compound, case, theory, remark, result
the reaction (EtCp)* → cyclo[C(CHCH3)CHCHCHCH]* + H* on Ru(0001), -, optB88-vdW//rev-vdW-DF2, the same calculation in rev-vdW-DF2 missed its lab check, forward activation barrier from the adsorbed reactant 0.24 eV
"SiH3CH3(a) → CH3(a) + SiH3(a), CoSi(100), Co/Si termination", -, RPBE//rev-vdW-DF2, it probably has a faster way to split, forward activation barrier from the adsorbed reactant 1.07 eV; apparent activation energy relative to the gas-phase reactant 0.55 eV
"loss of one H atom from adsorbed CH3CH to the surface, forming CH2CH* and H*, on Al-terminated Al3Ta(110)", -, RPBE//rev-vdW-DF2, -, forward activation barrier from the adsorbed reactant 1.29 eV
splitting of CHNH2* into NH2* and CH* on Al-terminated γ-TiAl(110), -, optB88-vdW//rev-vdW-DF2, the same calculation in rev-vdW-DF2 missed its lab check, forward activation barrier from the adsorbed reactant 0.45 eV
the reaction chain-C6* → 2 CCC* on Al/Rh-terminated RhAl(110), chain-C6: a chain of bare carbon atoms, rev-vdW-DF2, this method missed its lab check; a much lower path may exist, forward activation barrier from the adsorbed reactant 2.21 eV
(CH3)3CNH2* dissociation to (CH3)3CNH* and H* on Mo/Si-terminated t-MoSi2(110), -, optB88-vdW//rev-vdW-DF2, the same calculation in rev-vdW-DF2 missed its lab check, forward activation barrier from the adsorbed reactant 1.42 eV; apparent activation energy relative to the gas-phase reactant 0.00 eV
the reaction Ni(iPr-amd)2* → Ni(CH3CH(CH2)NC(CH3)NCH(CH3)CH3)(iPr-amd)* + H* on Al/Ni-terminated NiAl(110) precovered with 7.3 CH3 per nm², "1.64 nm² cell, iPr-amd: N,N'-diisopropylacetamidinate", optB88-vdW//rev-vdW-DF2, the same calculation in rev-vdW-DF2 missed its lab check on clean surfaces' barriers, forward activation barrier from the adsorbed reactant 1.90 eV; apparent activation energy relative to the gas-phase reactant 0.46 eV
surface reaction Al(N(CH3)2)F2(ads) → Al(N(CH3)2)F(ads) + F(ads) on aluminum-terminated Al3Ti(110), -, rev-vdW-DF2, this method missed its lab check, forward activation barrier from the adsorbed reactant 0.63 eV; apparent activation energy relative to the gas-phase reactant -1.87 eV
the reaction NH2NH* → NHNH* + H* on Rh(211), -, r2SCAN+rVV10//rev-vdW-DF2, the same calculation in rev-vdW-DF2 missed its lab check; the slab's lower magnetic state isn't used, forward activation barrier from the adsorbed reactant 0.97 eV
decomposition of the OH adsorbate to H and O adatoms on mixed N/Ti-terminated TiN(100), -, rev-vdW-DF2, this method missed its lab check, forward activation barrier from the adsorbed reactant 1.09 eV
the reaction CH3C(CH)OH* → CH3C(CH)O* + H* on Cu(111), -, rev-vdW-DF2, this method missed its lab check, forward activation barrier from the adsorbed reactant 0.80 eV
reaction Mo(C6H6)(CO)3* → Mo(cyclo[CCHCHCHCHCH])(CO)3* + H* on Mo(110), -, r2SCAN+rVV10//rev-vdW-DF2, the same calculation in rev-vdW-DF2 missed its lab check; it probably has a faster way to split, forward activation barrier from the adsorbed reactant 1.29 eV; apparent activation energy relative to the gas-phase reactant -4.56 eV